Formula; Space group; System; Functional; Remark; Result
a-SiO2 (4.1 Si-CH3/nm²); -; reaction HfCl4 → HfCl3* + Cl* (opening one of the surface's Si-O bonds), surface cell area 1.45 nm²; optB88-vdW//r2SCAN+rVV10; "not checked against measurements; may include the release of crowding strain; one patch of a glass that a learned potential made; the slab may have a lower form"; reaction energy (from the separated reactants to the adsorbed products) -1.54 eV
the first transition state in the aqueous oxidation of the Si-Si bond of SiH2(OH)-SiF3 (a cluster model of silicon) by HO2⁻; -; "3 further explicit waters, etchant at 1 mol/L, multistep oxidation; at this point: Si-O forms and 3 H transfers"; ωB97M-V/SMD//B3LYP-D4; -; "Si-Si Wiberg bond order (bond to the leaving group) 0.86; intrinsic atomic orbital charge on the central Si 0.74 e; intrinsic atomic orbital charge on the leaving Si 1.58 e"
diamond cubic elemental silicon; Fd-3m, #227; gold–fluorine complex (Au_Si–F_i), total spin moment of 2 μB in the 0 charge state and 1 μB in the -1 charge state; HISS; "it has rearranged away from the named sites; the spin is unsure; one vibration describes it poorly; from an extrapolated curve; such barriers missed their lab check, and real ones can be far lower"; classical capture barrier from the configuration-coordinate curves (electron capture at charge 0) 0.10 eV
polar o-Hf0.5Zr0.5O2 (Pca2_1) with a cation sublattice that is 12.5% Mo and 6.25% vacant, the vacancies compensating the Mo; -; stress-free, Zr14Hf12Mo4O64 SQS supercell, one configuration; DFT (PBEsol); not checked against measurements; "lattice constant a 5.397 Å; lattice constant b 4.983 Å; lattice constant c 5.085 Å"
RuAl (ruthenium monoaluminide); Pm-3m, #221; (110) facet, unreconstructed surface; RPBE on rescaled PBEsol geometries; not checked against measurements; work function 4.58 eV
Hf0.5Zr0.5O2:B (Pca2₁, 12.5% cation-site substitution, 3.12% of O sites vacant for charge balance); -; zero stress, single Hf14Zr14B4O62 SQS, single domain, axis 1 ∥ long axis, axis 3 ∥ P (fluorite reference); DFT-LDA; not checked against measurements; "piezoelectric constant e33 -0.91 C/m²; piezoelectric constant e31 -0.80 C/m²; piezoelectric constant e32 -0.64 C/m²; piezoelectric constant e15 -0.11 C/m²; piezoelectric constant e24 0.41 C/m²"
gas-phase dissociation GaCl2(OPh)⁻ → GaCl(OPh)⁻ + Cl; -; -; ωB97M-V//ωB97X-D3(BJ); not checked against measurements; dissociation energy at 0 K 2.93 eV
TiSi (titanium monosilicide); Pnma, #62; H at a vacancy trap on the Ti sublattice, H with 3 Ti and 4 Si neighbors; r2SCAN meta-GGA; -; "Bader charge of H -0.48 e; Bader volume of H 5.4 Å³"
clean GaAs(110); -; reaction In (adatom) + Ga (top layer) → In (top layer) + Ga (adatom) (an adatom's exchange into the top layer), 1.35 nm² cell; r2SCAN+rVV10; not checked against measurements; reaction energy 0.48 eV
perovskite-type SrHfO3 with 1 Hf atom and 2 O atoms removed from a cell of 8 formula units; -; most stable configuration found, fully relaxed, P1 symmetry, pseudocubic a ≤ b ≤ c, clamped single-domain values at 0 K; r2SCAN+rVV10 with PBEsol's Born charges and ε∞; this method missed its lab check; "mean static permittivity 22.4; static permittivity along a 21.6; static permittivity along b 24.5; static permittivity along c 21.2"
a free-standing (100) film of 8 cation layers cut from tetragonal (P42/nmc) Hf0.5Zr0.5O2; -; indexed on a 3.6 × 3.6 × 5.2 Å cell, Hf and Zr in alternate planes, with 5 H2O taken up on each face per 37 Å² cell; r2SCAN+rVV10; "this method missed its lab check; rough, as the bare film leaves this phase"; energy change from the bare film (per H2O taken up, negative if favorable) -1.113 eV
isolated neutral As–Rb diatomic system; -; lowest electronic state found, classical scattering, repulsive part of the potential, vs. center-of-mass energy; scalar-relativistic Hartree-Fock; not checked against measurements; "momentum-transfer cross section (at 100 eV) 4.62 Å²; momentum-transfer cross section (at 300 eV) 2.74 Å²; momentum-transfer cross section (at 1000 eV) 1.45 Å²; momentum-transfer cross section (at 3000 eV) 0.762 Å²"
gas-phase dissociation HfCl3(OEt)⁺ → HfCl2(OEt)⁺ + Cl; -; -; ωB97M-V//ωB97X-D3(BJ); not checked against measurements; dissociation energy at 0 K 2.02 eV
gas-phase dissociation PhCOOH → C7H5O2 (SMILES [O]C(=O)c1ccccc1) + H; -; parent molecule: benzoic acid; B2GP-PLYP-D3(BJ)//ωB97X-D3(BJ); not checked against measurements; bond dissociation energy at 0 K 4.53 eV
In3AlAs4; P-43m, #215; titanium-for-aluminum substitution (Ti_Al), ordered alloy, chemical potentials referenced to the elemental phases; rev-vdW-DF2 with HSE06 band edges; not checked against measurements; "formation energy with Fermi level in mid gap 0.43 eV; most stable charge with Fermi level in mid gap 1 e"
gaseous C2H3⁻; -; anion of: vinyl radical; ωB97M-V//ωB97X-D3(BJ); -; ground-state spin multiplicity 1
CuAl; C2/m; Ti on Cu's site, the 4i Cu site whose nearest neighbor is Al at 2.49 Å, cell with β = 125°; LAK + defect scattering theory; not checked against measurements; residual resistivity in the dilute limit (averaged over directions) 40.0 μΩ cm per at.%
an extra Rb atom in amorphous InGaZnO4; -; charge +1, Fermi level at mid-gap, mean over cells' lowest sites; r2SCAN+rVV10 on r2SCAN geometries; "not checked against measurements; a learned potential made the glass"; "solution energy (against bulk Rb) -2.57 eV; solution energy (against a free Rb atom) -3.39 eV"
unimolecular decomposition of RuBr3(g) to RuBr2(g) and Br(g); -; -; CCSD(T)//ωB97X-D3(BJ); not checked against measurements; bond dissociation energy at 0 K 1.95 eV
amorphous mixed oxide of indium, gallium and zinc in the atomic proportions 4:1:1; -; "O atom (bonded to 2 In and 2 Zn; 2.95 Å from the defect) at an O vacancy holding one H (charge +1; as H on metal; the missing O was bonded to 4 In; nearest metals In at 2.0 Å, In at 2.3 Å, In at 2.6 Å, In at 2.6 Å and In at 3.5 Å)"; r2SCAN meta-GGA; "such values missed their lab check; a learned potential made the glass; the sign means little, as η is near 1"; "quadrupole coupling C_Q of ¹⁷O -3.31 MHz; field-gradient asymmetry η 0.90"
Ag substituting for Ti in amorphous Ti47N33O20; -; arithmetic mean over sites; r2SCAN meta-GGA; a learned potential made the glass; "Bader charge of Ag 0.30 e; Bader volume of Ag 15.3 Å³; magnetic moment of Ag 0.0 μB; distance from Ag to its nearest atom 2.17 Å"
clean platinum (111) surface; -; Mo(C6H6)2 adsorbed, surface cell area 1.07 nm²; r2SCAN+rVV10; "crowded by its periodic images; its electronic state is in doubt; the adsorbed molecule has a nearly broken bond"; molecular adsorption energy (negative if bound) -3.70 eV
gaseous GaBr3(NCMe)⁻; -; doublet, in loosely held pieces, anion of: (acetonitrile)tribromogallium; ωB97X-D3(BJ); -; "shortest Ga-Br distance 2.402 Å; Ga-N distance 6.615 Å"
gaseous Al(acac)3; -; name: tris(acetylacetonato)aluminium; r2SCAN-D4//ωB97X-D3(BJ); not checked against measurements; "vertical ionization energy 7.41 eV; adiabatic ionization energy 7.47 eV; adiabatic electron affinity 0.27 eV; anion vertical detachment energy 0.63 eV"
single extra Ru atom in B- and P-containing silicate glass (BPSG) with 3 B and 2 P per 14 Si; -; charge state 0, averaged over the lowest-energy site in each cell; r2SCAN+rVV10 on r2SCAN geometries; "not checked against measurements; the glass is a bond-switching model"; "solution energy (against bulk Ru) 4.18 eV; solution energy (against a free Ru atom) -2.49 eV"
gas-phase reaction C6H5NH2 + Si(OCH3)(OSiH3)3 → Si(OH)(OSiH3)3 + C6H5NHCH3; -; "second reactant: a molecular model of a methoxy group; surface modeled: silica"; ωB97X-D3(BJ); -; "H-N distance (reacting bond in the first reactant) 1.01 Å; H-N Mayer bond order (reacting bond in the first reactant) 0.98; C-O distance (reacting bond in the second reactant) 1.42 Å; C-O Mayer bond order (reacting bond in the second reactant) 0.87; Hirshfeld charge on the C in the second reactant -0.02 e"
8-formula-unit SrTiO3 perovskite supercell with 1 Zn substituted for Sr; -; stress-free, space group Amm2, pseudocubic axes a ≤ b ≤ c; r2SCAN+rVV10; "not checked against measurements; omits the quantum motion that keeps real SrTiO3 non-polar; includes local shifts around the defects"; "mean polar displacement of Ti along a 0.000 Å; mean polar displacement of Ti along b 0.113 Å; mean polar displacement of Ti along c 0.113 Å"
gas-phase ion-pair formation e⁻ + H2 → H⁺ + H⁻ + e⁻; -; parent molecule: hydrogen; r2SCAN-D4//ωB97X-D3(BJ); not checked against measurements; thermochemical threshold energy at 0 K 17.30 eV
gaseous CoI2; -; name: cobalt diiodide; B2GP-PLYP-D3(BJ)//ωB97X-D3(BJ); "not checked against measurements; probably a little low, as the bonds to iodine come out too short"; "vertical electron affinity 3.08 eV; anion vertical detachment energy 3.16 eV"
Si(110) surface with all other surface sites capped by H; -; "reaction SiH3* → SiH* + H2(g) (elimination from an adsorbed fragment; the group's H leaves with one of its own H atoms) at two bonded surface atoms (Ge-SiH3 and Ge-H), 1.25 nm² supercell"; ωB97M-V//r2SCAN+rVV10 with a CCSD(T) cluster correction; not checked against measurements; "reaction energy (to the separated products) 2.21 eV; reaction energy (to the adsorbed products, before desorption) 2.11 eV; desorption energy of the gaseous product 0.09 eV"
reaction IrHF(g) + e⁻ → IrF(g) + H⁻(g); -; -; CCSD(T)//ωB97X-D3(BJ); "not checked against measurements; includes a large, rough spin-orbit shift; a ground state's spin is unsure"; thermochemical threshold energy at 0 K 2.22 eV
amorphous In-Zn oxide (In:Zn = 1:2); -; "In atom (neighbours O at 2.07, 2.09, 2.15, 2.34 and 2.36 Å; H at 2.18 Å; nearest metal Zn at 3.11 Å; 2.18 Å from the defect) at interstitial H (charge 0; as H on metal; nearest metals Zn at 1.8 Å, Zn at 2.0 Å, In at 2.2 Å, Zn at 3.1 Å and Zn at 3.1 Å)"; r2SCAN meta-GGA; "a learned potential made the glass; the structure isn't a minimum in HSE06; this method's Ga and In couplings were 30 to 70% too small in two measured radicals; the isotropic part lacks core polarization; this form is never the stable one in HSE06"; "isotropic ¹¹⁵In hyperfine coupling -181 MHz; principal ¹¹⁵In hyperfine value (smallest in size) -172 MHz; principal ¹¹⁵In hyperfine value (middle in size) -184 MHz; principal ¹¹⁵In hyperfine value (largest in size) -187 MHz"